{"formula": "Sn₂Ge₃SeTe₄", "sg": "#160", "case": "(11-20) surface plane, 4.3 Å thick film", "xc": "PET-OMAD-S (machine-learned potential)", "surface energy γ [J/m^2]": 0.26}
{"formula": "TiPo", "sg": "#194", "case": "(10-10) surface plane, 9.7 Å thick film", "xc": "r²SCAN", "electron work function [eV]": 3.88}
{"formula": "AlCo₆Ta", "sg": "#187", "case": "neutral cobalt vacancy (V_Co) (site 2 of 2), 24-atom host supercell", "xc": "GGA-PBEsol", "mean density of states in a window of roughly ±0.4 eV centred on EF [states/eV per atom]": 1.265, "DOS spin polarization near EF [%]": -44.29, "total magnetization of the cell [Bohr magnetons]": 14.67, "highest spin magnetic moment among all atomic sites [Bohr magnetons]": 1.226}
{"formula": "Ti₂Ca₂S₃O₃", "sg": "#42", "xc": "GGA-PBEsol", "remark": "doubtful", "directional harmonic mean hole mass ⟨1/mh*⟩⁻¹ [m_e]": 0.419}
{"formula": "YHOSe", "sg": "#11", "case": "(100) surface plane, 10.3 Å thick film", "xc": "r²SCAN", "electron affinity (EA) [eV]": 2.80}
{"formula": "SnCdPb₂Se₄", "sg": "#160", "xc": "PET-OMAD-S (machine-learned potential)", "remark": "without LO-TO splitting", "highest phonon wavenumber at q = 0 (without LO–TO splitting) [cm^-1]": 152}
{"formula": "NbTl₂CsTe₃Se", "sg": "#8", "xc": "SOGGA11-X", "calculated band gap [eV]": 3.68}
{"formula": "La3Bi2Te", "sg": "P-3m1", "case": "(11-20) surface, 9.2 Å film", "xc": "GGA-PBEsol", "surface energy γ [J/m^2]": 0.92}
{"formula": "W5Cr3N8", "sg": "P3m1", "case": "C substituting for N (site 1 of 8), 4.17% C", "xc": "r²SCAN", "remark": "doubtful: the cells may differ in a second way, such as a distortion that only some of them made, so their differences needn't come from the stated change", "average distance from the impurity site to the 4 nearest atoms [Å]": 2.180, "change in average atomic volume [%]": -0.960}
{"formula": "Hf6TiN7", "sg": "R-3", "case": "neutral H interstitial, 28-atom cell", "xc": "r2SCAN+SOC", "mean density of states in a window of roughly ±0.4 eV centred on EF [states/eV per atom]": 0.311}
{"formula": "Ru₅VSc₄", "sg": "#123", "case": "neutral ruthenium vacancy (Vac_Ru) (site 1 of 3), 40-atom host supercell", "xc": "HSE12", "mean density of states in a window of roughly ±0.4 eV centred on EF [states/eV per atom]": 0.360}
{"formula": "GaV₃C", "sg": "#63", "case": "(110) surface plane, 5.7 Å thick film", "xc": "HSE12", "calculated band gap [eV]": 0.00}
{"formula": "WVSi₄", "sg": "#123", "case": "(101) surface plane, 8.8 Å thick film", "xc": "DFT-LDA", "electron work function [eV]": 5.16}
{"formula": "PbCs₂Cl₂Br₂", "sg": "#139", "case": "(100) surface plane, 11.2 Å thick film", "xc": "HISS", "E_vac − E_VBM [eV]": 6.32}
{"formula": "GaCu₂Y₃Mg₃", "sg": "#157", "case": "neutral copper vacancy (V_Cu), 27-atom host supercell", "xc": "HSE", "mean density of states in a window of roughly ±0.4 eV centred on EF [states/eV per atom]": 0.568}
{"formula": "InCuPd₂", "sg": "#123", "case": "neutral antisite copper on the palladium sublattice (Cu_Pd), 32-atom host supercell", "xc": "GGA-PBEsol", "mean density of states in a window of roughly ±0.4 eV centred on EF [states/eV per atom]": 0.264}
{"formula": "β-lead dioxide", "case": "(110) surface plane, 10.6 Å thick film", "xc": "GGA-PBEsol", "electron affinity (EA) [eV]": 7.19}
{"formula": "SnZr₂Mg", "sg": "#139", "case": "neutral antisite zirconium on the magnesium sublattice (Zr_Mg), relative to the pure elements, supercell of 36 atoms", "xc": "HSE", "remark": "doubtful: it includes the strain energy of another functional's geometry", "ΔEf [eV]": -0.08}
{"formula": "Ga₃CoTi₂", "sg": "#194", "xc": "GGA-PBEsol", "C13 [GPa]": 90.74, "C33 [GPa]": 289.6, "C44 [GPa]": 108.1, "highest spin magnetic moment among all atomic sites [Bohr magnetons]": 0.614, "polycrystalline Poisson's ratio ν (Hill average)": 0.233, "polycrystalline longitudinal elastic wave velocity vl [km s⁻¹]": 6.226}
{"formula": "arsenic selenide (As₂Se₃)", "sg": "#12", "case": "substitutional titanium on the arsenic site (Ti_As) (3-fold site), site fraction 1/12", "xc": "rVV10", "remark": "doubtful", "total magnetization of the cell [Bohr magnetons]": 0.247, "highest spin magnetic moment among all atomic sites [Bohr magnetons]": 0.118}
{"formula": "Al₂Ga₅InN₈", "sg": "#8", "case": "substitutional phosphorus on the nitrogen site (P_N) (site 1 of 8), site fraction 1/16", "xc": "HISS+SOC", "calculated largest Eg near the Fermi energy [eV]": 3.113, "calculated energy gap between occupied and unoccupied states [eV]": 3.113}
{"formula": "SnSi₃C", "sg": "#160", "case": "(11-20) surface plane, 7.4 Å thick film", "xc": "GGA-PBEsol", "remark": "doubtful: the cell isn't fully relaxed", "surface energy γ [J/m^2]": 0.85}
{"formula": "InZn₃AgS₅", "sg": "#1", "case": "substitutional chlorine on the sulfur site (Cl_S) (site 5 of 10), site fraction 1/20", "xc": "r2SCAN+D3(BJ)-ATM", "total magnetization of the cell [Bohr magnetons]": 1, "highest spin magnetic moment among all atomic sites [Bohr magnetons]": 0.244}
{"formula": "Cr₃Rb₂CsSe₆", "sg": "#8", "xc": "GGA-PBEsol", "volume per atom [Å³ per atom]": 24.3}